We ran B2GP-PLYP-D3(BJ)//ωB97X-D3(BJ) on the gas-phase dissociative electron attachment e⁻ + InCl3(AsH3) → InCl2(AsH3) + Cl⁻ (remark: not checked against measurements) and found that its thermochemical threshold energy at 0 K is 0.36 eV.
When a regular B-N bond near the interface of h-BN on monolayer MoS2 (1.8 Å into the h-BN from interface 1, total charge 0, reaction: among the atoms of B-N + H2, a step that breaks H-H and forms B-H and N-H) is calculated with HSE06+D3(BJ) (remark: one path at one site in one model; a more direct path may be much lower; an end point may not be fully relaxed; may include a change elsewhere in the stack; not checked against measurements), the forward barrier is 1.73 eV and the reverse barrier is 0.55 eV.
When Si at the Cu(111)/TiN(111) coincidence interface with N-terminated TiN (most favourable interstitial site, a single solute atom per 0.66 nm², 4:3 in-plane cell ratio, misoriented by 30°, TiN strained -2.4%/-2.4%) is calculated with DFT (r2SCAN) (remark: not checked against measurements; an idealized interface, with no sites tried inside the TiN), the segregation energy from a substitutional site in bulk Cu (negative if bound) is 1.74 eV.
When C on O's site in wurtzite ZnO (space group P63mc) (in its lowest form at each charge) is calculated with DD-r2SCAN (remark: not checked against measurements), the lowest principal value of the elastic dipole (positive if it expands the crystal) (charge -1, Fermi level at the valence band top) is 0.1 eV, the middle principal value of the elastic dipole (positive if it expands the crystal) (charge -1, Fermi level at the valence band top) is 4.0 eV and the highest principal value of the elastic dipole (positive if it expands the crystal) (charge -1, Fermi level at the valence band top) is 4.1 eV.
We ran RPBE//rev-vdW-DF2 on CHOH adsorbed on N/Ti-terminated TiN(100) (remark: the same calculation in rev-vdW-DF2 missed its lab check) and found that its formation energy (against CH4(g), H2O(g) and H2(g)) is 2.91 eV.
When the etch step H(g) → H (on its neighbour Si), with the surface's Ge-Si parted (the first reaction of H• near the Ge-Si dimer bond of (*Si)2(*SiCl)GeCl) on (100)-(2×1) Si₀.₅Ge₀.₅ with one Cl on each dimer atom (Si site, starting bonds (Å): Cl 2.04, Ge 2.38, Ge 2.39, Ge 2.46, cell 1.22 nm²) is calculated with RPBE//r2SCAN+rVV10 (remark: not checked against measurements; its electronic state is in doubt; one random arrangement of the alloy), the reaction energy (from the separated reactants to the product) is -0.92 eV.
We ran transition-state theory on ωB97M-V//r2SCAN+rVV10 on the ligand transfer F* + Hhfac → hfac* + HF, which hands hfac to a top Al atom (originally bonded to 2 O and 2 F) on F-covered amorphous Al₂O₃ (7.2 F atoms/nm²) (lateral cell area of 1.11 nm²) (remark: r2SCAN+rVV10 missed its lab check on barriers; a lower path may exist; one patch of a glass that a learned potential made; the barrier may be largely the molecule's release from another site; the surface is metastable, as it has a lower form) and found that its log10 of the rate of crossing the barrier in s⁻¹ (from the gas at 1 Torr, per free site, 250 °C) is -0.1, its log10 of the rate of crossing the barrier in s⁻¹ (from the gas at 1 Torr, per free site, 350 °C) is -0.2, its log10 of the rate constant of crossing the barrier in s⁻¹ (from the adsorbed state, 150 °C) is -1.8, its log10 of the rate constant of crossing the barrier in s⁻¹ (from the adsorbed state, 250 °C) is 1.0 and its log10 of the rate constant of crossing the barrier in s⁻¹ (from the adsorbed state, 350 °C) is 2.9.
When the gas-phase dissociative ionization e⁻ + MnS2 → MnS⁺ + S + 2 e⁻ is calculated with PBE0-D3(BJ)//ωB97X-D3(BJ) (remark: not checked against measurements), the thermochemical threshold energy at 0 K is 10.99 eV.
When dissociation of adsorbed HCl into Cl* and H* on Mo(110) at a Cl precoverage of 8.0 nm⁻² (simulation cell of 1.12 nm² in the surface plane) is calculated with r2SCAN+rVV10//rev-vdW-DF2 (remark: not checked against measurements; the layer rearranges into a higher form than its reference, and a lower one may exist), the reaction energy (each species adsorbed separately) is -1.56 eV.
When a Mo atom (in ClMoO2; bonded to 2 O and Cl, and to W of the surface) of the adsorbed product of the step MoO2Cl2 → MoO2Cl* + Cl* on bare W(110) (coverage 0.88 per nm²) is calculated with PBEsol ΔSCF on r2SCAN+rVV10 geometries (remark: not checked against measurements; the product may have lower forms; less sure for a transition metal in a compound), the core-level Mo 3d5/2 binding-energy shift (relative to Mo bonded to 2 O and 2 Cl in gaseous MoO2Cl2, after adding the adsorbate-free surface's work function) is -5.79 eV.
We ran r2SCAN on HSE06 geometries on S on the O site (SO) in indium gallium zinc oxide InGaZnO₄ (space group P2/m) (Ga and Zn ordered in rows, charge +1, spin 1/2, on the O site with 2 Ga and 2 Zn at a mean 2.03 Å, about Cs symmetry, nucleus: O with 1 Ga at 1.87 Å and 2 Zn at 1.99 to 2.00 Å, 2.78 Å from the atom with the most spin, mean of 2 alike) (remark: this charge is never the stable one; in a test radical the isotropic part was over 25% off the all-electron value) and found that its isotropic ¹⁷O hyperfine coupling a is -28.8 MHz and its axial ¹⁷O hyperfine coupling b (A∥ = a + 2b) is -15.4 MHz.
When charge-compensated Al-doped tetragonal Hf₀.₅Zr₀.₅O₂ (P42/nmc) with Al on 12.5% of cation sites and vacancies on 3.12% of O sites (fully relaxed Hf₁₄Zr₁₄Al₄O₆₂ supercell, one special quasi-random structure) is calculated with r2SCAN+rVV10 (remark: the tetragonal cell is distorted, and is tetragonal only on average), the density is 7.742 g/cm³ and the effective polar phonon frequency is 288 cm-1.
We ran scalar-relativistic r2SCAN on a free pair of neutral boron and magnesium atoms (lowest electronic state found, positive when Mg carries the partial positive charge) and found that its dipole moment (2.2 Å apart) is 2.00 D.
We ran r2SCAN+rVV10//rev-vdW-DF2 on the reaction CCHCHCHCCHO* → CCHCHCHC* + HCO* on Ir(211) (remark: not checked against measurements) and found that its reaction energy (each species adsorbed separately) is -0.70 eV.
When wurtzite-structure AlN containing 16.7 at.% calcium and 16.7 at.% silicon relative to total cations ((0001) film, εxx = εyy = -3%, single SQS cell (Al₃₂Ca₈Si₈N₄₈), single ferroelectric domain) is calculated with DFT (r2SCAN) (remark: not checked against measurements; functionals disagree widely), the piezoelectric constant e33 is 0.13 C/m².
We ran DFT-PBEsol on B19 MoRh (space group Pmma) (remark: not checked against measurements; the lattice has imaginary phonons at 295 K in one or more functionals) and found that its product ρλ of resistivity and mean free path (constant mean free path, along a) is 6.48 ×10⁻¹⁶ Ω m², its product ρλ of resistivity and mean free path (constant mean free path, along b) is 5.29 ×10⁻¹⁶ Ω m², its product ρλ of resistivity and mean free path (constant mean free path, along c) is 7.57 ×10⁻¹⁶ Ω m² and its product ρλ of resistivity and mean free path (constant mean free path, averaged over directions) is 6.31 ×10⁻¹⁶ Ω m².
We ran rev-vdW-DF2//r2SCAN+rVV10 on bis(ethylcyclopentadienyl)ruthenium adsorbed on a full inhibitor layer of methoxytrimethylsilane (bound by SiMe3(OMe) → SiC4H11O* + ½ H2; 2.5 per nm²) on bare Ru(0001) (1.57 nm² cell) (remark: not checked against measurements) and found that its molecular adsorption energy (negative if bound) is -0.60 eV.
When a surface Ni atom (bonded to 4 Si, and to Cl and Zr of the adsorbate; level with the adsorbate-free surface's top heavy atom; one of 2 alike) beside intact adsorbed ZrCl4 on clean (010) face of orthorhombic NiSi (Pnma, shortest axis b) (surface coverage 0.89 nm⁻²) is calculated with RPBE ΔSCF on r2SCAN+rVV10 geometries (remark: its lab check passed, but had no case like this; the thin slab distorts; the surface is metastable, as it has a lower form; a bond of the surface opens), the core-level Ni 2p3/2 binding-energy shift (relative to the substrate's own line) is -0.95 eV.
We ran r2SCAN+rVV10 with HSE06 band edges on K on the W site (KW) in 2H-WSe₂ (remark: such peaks were too low in GaN) and found that its emission peak if radiative (hole capture at charge -2) is 0.84 eV.
When a C self-interstitial (Cᵢ) in 4H-SiC (space group P6₃mc) (4H, q = +2, Cs symmetry) is calculated with RPBE at r2SCAN's lattice, the bond length C-C (at the defect) is 1.278 Å.
When the etch step (*Si)GeHF2 + HF(g) → *SiH + GeHF3(g) (HF breaking the last Ge-Si back bond) on Si(111), with one H on each top Si atom (1.15 nm² cell) is calculated with HSE06-D3(BJ)//r2SCAN+rVV10 (remark: r2SCAN+rVV10 missed its lab check on barriers), the activation barrier (from the adsorbed state) is 2.05 eV, the transition-state energy (relative to the separated reactants) is 1.72 eV and the reverse barrier (from the adsorbed products) is 1.80 eV.
We ran hybrid DFT (HSE06) on As on the Hf site (AsHf) in monoclinic HfO₂ (space group P2₁/c) (M_tot = 0 μ_B at q = -3, M_tot = 1 μ_B at q = -4) (remark: one charge is never the lowest (negative U); the same atoms are lower as another defect; a lower electronic state was found; it has rearranged away from the named sites; such energies were too low in their lab check) and found that its vertical photoionization energy (electron release from charge -4) is 3.00 eV.
When the scandium rhodium germanide ScRhGe (space group Pnma) (structure optimized with r2SCAN, axes chosen so that c > a > b) is calculated with r2SCAN + Boltzmann transport with a constant mean free path (remark: not checked against measurements), the transverse orbital magnetoresistance Δρ/ρ (averaged over three axes, with field times mean free path at 100 T nm) is 0.73 %, the transverse orbital magnetoresistance Δρ/ρ (averaged over three axes, with field times mean free path at 1000 T nm) is 26 %, the longitudinal orbital magnetoresistance Δρ/ρ (averaged over three axes, with field times mean free path at 100 T nm) is 0.35 % and the longitudinal orbital magnetoresistance Δρ/ρ (averaged over three axes, with field times mean free path at 1000 T nm) is 10 %.
When rutile TiO2 ((001) film strained 50% of the way to the lattice of WO2, space group I-4, the ideal rutile cell's axes a ≤ b) is calculated with DFT (LDA) (remark: not checked against measurements), the lattice constant a is 4.706 Å, the lattice constant b is 4.706 Å, the lattice constant c is 2.870 Å and the volume per formula unit is 31.77 Å³.
When the oxidation of the Si–H bond in the SiGe cluster model Si(GeH₃)₃–H by H₂O₂ in aqueous solution (3 more waters included explicitly, 1 mol dm⁻³ etchant, oxidation proceeds stepwise) is calculated with ωB97M-V/C-PCM//B3LYP-D4 (remark: this method missed its lab check), the Gibbs energy of the reactant complex relative to the separated reactants (25 °C) is 41.9 kJ/mol, the Gibbs energy of the intermediate relative to the separated reactants (adduct, 25 °C) is 111.2 kJ/mol, the Gibbs energy of the second transition state relative to the separated reactants (H-O forms, Si-H breaks and O-O breaks, 25 °C) is 150.1 kJ/mol and the Gibbs energy of the product complex relative to the separated reactants (25 °C) is -377.9 kJ/mol.
We ran B2GP-PLYP-D3(BJ)//ωB97X-D3(BJ) on gaseous SeH(SiH3) (name: hydrido(silyl)selenium) (remark: not checked against measurements) and found that its vertical ionization energy is 9.36 eV and its adiabatic ionization energy is 9.10 eV.
When gaseous TaMe (name: methyltantalum) is calculated with ωB97M-V without VV10//ωB97X-D3(BJ) (remark: not checked against measurements), the mean static electronic polarizability is 14.0 Å³.
We ran ωB97M-V//ωB97X-D3(BJ) on gas-phase dissociative attachment (e + Hf(CF₃)Cl₃ → CF₃⁻ + HfCl₃) (remark: not checked against measurements) and found that its thermochemical threshold energy at 0 K is 1.39 eV.
We ran HSE06 (relaxed in HSE06) on chlorine interstitial (Cl_i) in amorphous In-Ga oxide with In:Ga = 2:1 (site where it relaxes to chloride at q = -1, with Cl–In bonds of 2.44 and 2.74 Å, Fermi level at the CBM, referenced to ½Cl₂) (remark: a learned potential made the glass; not checked against measurements; one site in one model; includes a lasting rearrangement of the glass) and found that its formation energy (charge -1) is -0.75 eV.
We ran ωB97X-D3(BJ) on gaseous SnCl3(OMe)⁻ (doublet, anion of: trichloro(methoxo)tin) and found that its Hirshfeld charge on the Sn atom is 0.41 e, its least positive Hirshfeld charge on one Cl atom is -0.36 e, its most positive Hirshfeld charge on one Cl atom is -0.33 e, its Hirshfeld charge on the methoxo ligand is -0.35 e, its Hirshfeld spin population on the Sn atom is 0.43 and its lowest Hirshfeld spin population on one Cl atom is 0.13.
We ran ωB97M-V//ωB97X-D3(BJ) on formation of the Br⁺ fragment ion from gaseous RuOBr₃⁺ by neutral loss of RuOBr₂ (remark: not checked against measurements; a ground state's spin is unsure) and found that its dissociation energy at 0 K is 3.83 eV.
We ran transition-state theory on r2SCAN+rVV10 on the reaction O-ZrCl3* + H2O → O-ZrCl2(OH)* + HCl (co-reactant's ligand exchange; following O-H* + ZrCl4 → O-ZrCl3* + HCl; the grafted Zr is bonded to one O and one OH of the surface) on α-cristobalite SiO2(101) with 4.9 single silanols per nm² (1.63 nm² cell) (remark: this method missed its lab check on barriers; the products lie above the transition state) and found that its log10 of the rate constant of crossing the barrier in s⁻¹ (from the adsorbed state, 400 °C) is 7.0.